Simulation summary

At the rev-vdW-DF2 level, the transition state for diffusion of H into the Al-terminated NiAl(100) surface (the most weakly bound atom of an adsorbed layer of 10.6 H atoms/nm² (7 per cell), with the others left on the surface, between its most stable site up to 2.15 Å deep and that 2.15 to 4.3 Å deep) shows a H vibrational frequency (lower of two transverse modes, frozen lattice) of 1471 cm^-1 and a frequency ν of the stiffer of the two H vibrations perpendicular to the diffusion path, host held fixed of 1520 cm^-1.

At the rev-vdW-DF2 level, the TS for inward diffusion of H at Ru(10$\bar{1}$0) (adsorbed hydrogen at 10.1 atoms per nm² (7 per cell), only the most loosely bound atom going subsurface, between its most favorable sites on the surface and at most 2.15 Å below it) shows a H vibrational frequency (lower of two transverse modes, frozen lattice) of 1564 cm^-1 and a frequency ν of the stiffer of the two H vibrations perpendicular to the diffusion path, host held fixed of 1677 cm^-1.

According to rev-vdW-DF2, atomic H on the Si-terminated MnP-type RhSi(011) surface (axes b < a < c, the most weakly bound atom of an adsorbed layer of 10.1 H atoms/nm² (8 per cell), with the others left on the surface, most stable site) has a lowest of the three vibrational frequencies of H (host atoms fixed) of 428 cm^-1, a middle of the three vibrational frequencies of H (host atoms fixed) of 472 cm^-1 and a highest of the three H normal-mode frequencies in a rigid host of 1957 cm^-1.

At the rev-vdW-DF2 level, subsurface interstitial H under the ferromagnetic Ni(100) surface (1.8 H atoms/nm², most stable site 2.15 to 4.3 Å deep) shows a lowest of the three vibrational frequencies of H (host atoms fixed) of 771 cm^-1, a middle of the three vibrational frequencies of H (host atoms fixed) of 822 cm^-1 and a highest of the three H normal-mode frequencies in a rigid host of 830 cm^-1.

At the rev-vdW-DF2 level, the TS for inward diffusion of H at Pd(111) (adsorbed H at 10.1 nm⁻² (6/cell), least-bound atom only, rest left on the surface, connecting its best site in the top 2.15 Å with its best site 2.15–4.3 Å into the slab) shows a H vibrational frequency (lower of two transverse modes, frozen lattice) of 1393 cm^-1 and a frequency ν of the stiffer of the two H vibrations perpendicular to the diffusion path, host held fixed of 1396 cm^-1.

According to rev-vdW-DF2, N-terminated ε-TaN(10$\bar{1}$1) with subsurface interstitial H (H coverage of 1.2 atoms/nm², most favorable site at most 2.15 Å beneath the surface) has a lowest of the three vibrational frequencies of H (host atoms fixed) of 833 cm^-1, a middle of the three vibrational frequencies of H (host atoms fixed) of 1429 cm^-1 and a highest of the three H normal-mode frequencies in a rigid host of 1622 cm^-1.